Crystal & Space group & Case & Theory & Result \\
\hline
MnFe₄Pt₃ & Pm & -1% (001) biaxial strain & GGA-PBEsol & net moment 0.00 μB per atom \\
MnCo3Ga2 & P-3m1 & at 6 GPa & PBEsol+DMFT & largest lasting moment of a d shell in the paramagnet 3.299 μB; largest instantaneous moment of a d shell 3.507 μB \\